DFT results

| Compound | Space group | System | Method | Remark | Mean atomic volume [Å^3/atom] |
|---|---|---|---|---|---|
| tetragonal CuBa4NaC2O10 | I-42m | pressure: 12 GPa | HSE06 | - | 13 |
| cubic SnHfMg4O8 | F-43m | - | r2SCAN | - | 11 |
| orthorhombic SnAgCuY2 | Amm2 | pressure: 6 GPa | r2SCAN | - | 21 |
| orthorhombic Cd2Hg2SeTe3 | Amm2 | - | PBEsol | - | 33 |
| Zn2Ga2O5 | R3m | +1.5% biaxial strain in the (10-10) plane | HSE06 | - | 11 |
| Mg3ZrTi2N6 | C2/m | - | HSE06 | - | 10 |
| infinite-layer CuCaO2 | - | uniaxial strain ε = -0.75% along [110] | LDA | - | 11 |
| trigonal Bi2Sr3 | P-3m1 | - | vdW-DF3-opt2 | - | 40 |
| orthorhombic TaMo2TiSi4 | Pmm2 | - | PET-OMAD-S (machine-learned potential) | - | 15 |
| tetragonal Nb3Ti5 | P4/mmm | - | PBEsol | - | 17 |
| tetragonal MgCaNa2As2 | P-4m2 | - | r2SCAN | - | 26 |
| monoclinic AlHg2AgSe3S | Cm | - | PET-OMat-S+D3(BJ) (machine-learned potential) | - | 26 |
| triclinic GaScZnSeS2Te | P1 | - | PBEsol | - | 25 |
| orthorhombic HgMn3S3Te | Pmm2 | - | SevenNet-0 (machine-learned potential) | not the ground state | 26 |
| orthorhombic W2TiC2 | Immm | - | HSE06 | - | 12 |
| Sr2CdI6 | P-31m | - | LDA | - | 39 |
| tetragonal MgBa | P4/mmm | - | r2SCAN+D4 | - | 42 |
| tetragonal Mg5OTe4 | I-4m2 | - | MACE-MPA-0 (machine-learned potential) | - | 28 |
| tetragonal Al2V3Nb3 | I4mm | - | HSE06 | - | 16 |
| orthorhombic Al3GaN4 | Amm2 | biaxial ε∥ = -1%, (001) plane | PET-OMAD-S (machine-learned potential) | - | 11 |
| FeSi-type RuSi | P213 | -1% uniaxial strain along [110] | SOGGA11 | - | 13 |
| chalcopyrite MgSiAs2 | - | biaxial ε∥ = -1%, (110) plane | PBEsol | - | 23 |
| orthorhombic Au4RbK5BrCl | Imm2 | - | PBEsol | - | 30 |
| cubic RaRbF6 | Pm-3 | - | r2SCAN | - | 18 |